Simulation summary

Within PET-MAD-S 1.6 (machine-learned potential), a neutral Ar interstitial in In3Se2 (R-3m) (35-atom cell, In-rich) is found to have a formation energy E$_f$ of 2.06 eV.

A neutral vacant Br site (site 1 of 2) in triclinic InTaOBr$_4$ (P1, #1) (28-atom cell, from the pure elements) was studied in vdW-DF3-opt1 (remark: doubtful: it includes the strain energy of another functional's geometry), where its formation energy E$_f$ equals 2.65 eV.

A neutral vacant Sb site (site 3 of 7) in triclinic InGa$_6$Sb$_7$ (P1, #1) (28-atom cell, from the pure elements) was studied in PET-OMAD-S+D3(BJ) (machine-learned potential), where its formation energy E$_f$ equals 2.70 eV.

A neutral native Sn interstitial in trigonal Hf$_3$Zr$_3$MnSn$_2$ (P31m, #157) (27-atom cell, from the pure elements) was studied in DFT (r2SCAN), where its formation energy E$_f$ equals 2.96 eV.

Within DFT (LDA), a neutral vacant Mo site in tetragonal Sc$_2$MoCr (P4mm, #99) (32-atom cell, from the pure elements) (remark: doubtful: it includes the strain energy of another functional's geometry) is found to have a formation energy E$_f$ of 2.99 eV.

Within DFT (r2SCAN), a neutral Fe antisite on the Cu site in trigonal Sr$_3$Cu$_2$Fe$_2$As$_4$ (P$\bar{3}$m1, #164) (33-atom cell, from the pure elements) (remark: doubtful: the run may have ended in a false, metastable or unconverged electronic or spin state) is found to have a formation energy E$_f$ of 1.07 eV.

Within optB88-vdW, a neutral H interstitial defect in orthorhombic InAl$_4$PAs$_4$ (Imm2, #44) (50-atom cell, from the pure elements) (remark: doubtful: it includes the strain energy of another functional's geometry) is found to have a formation energy E$_f$ of 1.93 eV.

Within MS0, a neutral Sn vacancy in SnCr2Te4 (I41/amd) (28-atom cell, from the pure elements) (remark: doubtful: it includes the strain energy of another functional's geometry) is found to have a formation energy E$_f$ of -0.16 eV.

A neutral vacant Au site (next to 8 Au and 4 Cu) in tetragonal Au$_4$Cu (I4/mmm, #139) (25-atom cell, Au-rich) was studied in r2SCAN+SOC (remark: doubtful: it includes the strain energy of another functional's geometry), where its formation energy E$_f$ equals 0.91 eV.

Within DFT (r2SCAN), a neutral H interstitial in Zr6VSb2 (P31m) (27-atom cell, from the pure elements) is found to have a formation energy E$_f$ of -0.70 eV.

A neutral vacant P site (site 1 of 3) in orthorhombic In$_6$P$_5$As (Pmm2, #25) (24-atom cell, from the pure elements) was studied in DFT (r2SCAN), where its formation energy E$_f$ equals 2.93 eV.

A neutral Ti vacancy in TiNbWN3 (P-6) (36-atom cell, from the pure elements) was studied in hybrid DFT (HSE06) (remark: doubtful: it includes the strain energy of another functional's geometry), where its formation energy E$_f$ equals 5.62 eV.

Within hybrid DFT (HSE06), a neutral Ca antisite on the Pt site in hexagonal CaLaPt$_2$Ni$_6$B$_2$ (P6/mmm, #191) (36-atom cell, from the pure elements) (remark: doubtful: it includes the strain energy of another functional's geometry) is found to have a formation energy E$_f$ of 1.06 eV.

Within hybrid DFT (HSE06), a neutral Ir antisite on the Nb site in cubic NbIrNi$_4$ (F$\bar{4}$3m, #216) (24-atom cell, from the pure elements) (remark: doubtful: it includes the strain energy of another functional's geometry) is found to have a formation energy E$_f$ of -0.34 eV.

A neutral Fr vacancy in FrSrF3 (Pm-3m) (35-atom cell, from the pure elements) was studied in r2SCAN+D4, where its formation energy E$_f$ equals 6.89 eV.

A neutral vacant O site in layered antiperovskite Li$_7$O$_2$Br$_3$ (I4/mmm, #139) (24-atom cell, from the pure elements) was studied in DFT-PBEsol, where its formation energy E$_f$ equals 6.50 eV.

Within BEEF-vdW, a neutral Ir vacancy (site 1 of 3) in Sr2Ir4InGe3 (P-4m2) (30-atom cell, from the pure elements) (remark: doubtful: it includes the strain energy of another functional's geometry) is found to have a formation energy E$_f$ of 1.14 eV.

Within DFT (r2SCAN), a neutral Ni antisite on the Fe site in hexagonal Fe$_2$Ni$_7$ (P$\bar{6}$2m, #189) (27-atom cell, Ni-rich) is found to have a formation energy E$_f$ of 0.26 eV.

Within hybrid DFT (HSE06), a neutral Ga antisite on the Mg site in trigonal Mg$_3$Y$_3$PdGa$_2$ (P31m, #157) (27-atom cell, from the pure elements) (remark: doubtful: it includes the strain energy of another functional's geometry) is found to have a formation energy E$_f$ of -0.77 eV.

A neutral Hf antisite on the Nb site (site 2 of 2) in trigonal HfNb$_2$V$_3$N$_6$ (P3m1, #156) (48-atom cell, from the pure elements) was studied in SevenNet-l3i5 (machine-learned potential), where its formation energy E$_f$ equals -0.99 eV.

Within DFT-PBEsol, a neutral vacant Sc site (site 2 of 3) in monoclinic Sc$_5$ZrSb$_6$ (C2/m, #12) (48-atom cell, from the pure elements) is found to have a formation energy E$_f$ of 3.04 eV.

Within DFT-PBEsol, a neutral C vacancy (next to 1 Hf, 4 Nb and 1 Ta) in HfTaNbC3 (P4mm) (48-atom cell, from the pure elements) is found to have a formation energy E$_f$ of 0.54 eV.

A neutral vacant Bi site (12-fold site) in monoclinic YAuBi$_2$ (C2/m, #12) (32-atom cell, from the pure elements) was studied in DFT (r2SCAN), where its formation energy E$_f$ equals 0.31 eV.

Within SevenNet-0+D3(BJ) (machine-learned potential), a neutral vacant N site in tetragonal Zr$_2$N$_2$O (I4/mmm, #139) (25-atom cell, from the pure elements) is found to have a formation energy E$_f$ of 4.13 eV.

A neutral As antisite on the Ir site in trigonal ZrIrAs (P31m, #157) (27-atom cell, from the pure elements) was studied in PBEsol+SOC, where its formation energy E$_f$ equals 1.63 eV.

Within MACE-MPA-0 (machine-learned potential), a neutral vacant Pt site (site 1 of 4) in monoclinic CoPt$_4$Ni$_3$Si$_8$ (Pm, #6) (32-atom cell, from the pure elements) is found to have a formation energy E$_f$ of 2.18 eV.

A neutral vacant In site (site 2 of 2) in monoclinic In$_2$GaSb$_3$ (P2$_1$, #4) (24-atom cell, from the pure elements) was studied in PBEsol+D3 (remark: doubtful: it includes the strain energy of another functional's geometry), where its formation energy E$_f$ equals 2.42 eV.

A neutral H interstitial defect in orthorhombic Zr$_3$NbC$_4$ (Cmmm, #65) (32-atom cell, from the pure elements) was studied in MS-B86bl (remark: doubtful: it includes the strain energy of another functional's geometry), where its formation energy E$_f$ equals 1.23 eV.

Within DFT (r2SCAN), a neutral P-on-B antisite (site 1 of 4) in B4P3As (P3m1) (32-atom cell, from the pure elements) (remark: doubtful) is found to have a formation energy E$_f$ of 3.53 eV.

Within DFT (r2SCAN), a neutral Ta vacancy in TaNb2SiC4 (P3m1) (32-atom cell, from the pure elements) is found to have a formation energy E$_f$ of 4.02 eV.

Within MACE-MPA-0 (machine-learned potential), a neutral Se vacancy (next to 1 Mn) in CsGdMnSe3 (Cmcm) (36-atom cell, from the pure elements) (remark: not the ground state) is found to have a formation energy E$_f$ of 3.01 eV.

Within hybrid DFT (HSE06), a neutral Ca vacancy (site 2 of 4) in Ca6RhPt (Amm2) (24-atom cell, from the pure elements) (remark: doubtful: it includes the strain energy of another functional's geometry) is found to have a formation energy E$_f$ of 1.70 eV.